Compound & Space group & Case & Method & Remark & Result \\
\hline
Ga2SiS & I-42d & - & DFT-r2SCAN & doubtful: two programs disagree under PBEsol & volume per atom 21.5 Å³/atom \\
LaNiAu₂(001) surface & Cmcm & d_slab = 15.0 Å & PET-OMat-S (machine-learned potential) & - & surface energy σ 1.03 J/m^2 \\
Y₃RhGa₃Sn₂ & - & slab cut parallel to the (101̄0) plane, thickness ≈ 12 Å, indices referred to the ordered cell, Pb substituted for the outermost Sn & DFT-HSE06 & - & work function φ 3.44 eV \\
CaZnTeO₅ & C2/c & neutral Zn-on-Te antisite, 32-site supercell & DD-r2SCANH & - & computed energy of the lowest unoccupied state relative to the highest occupied state 1.617 eV; net spin magnetization integrated over the cell 2 μB; maximum spin magnetic moment on a single atom 0.960 μB \\
RbAuS2 & Cmcm & (100) surface, 14.2 Å film & DFT-HSE06 & - & computed Eg^dir 1.953 eV \\
Pt₂Co₄Ni₃IrAl₁₀ & Cm & - & DFT-r2SCAN & - & net spin moment 0.29 Bohr magnetons per atom \\
Rb₂Co₂NiS₄(110) surface & Fmmm & d_slab = 9.8 Å & DFT-HSE06 & doubtful: it includes the strain energy of another functional's geometry & surface energy σ 0.67 J/m^2 \\
Ag₇In₃(110) surface & C2/m & d_slab = 8.1 Å & DFT-HSE06 & doubtful & D(E) averaged from about 0.2 eV below to about 0.2 eV above EF 0.243 states/eV per atom \\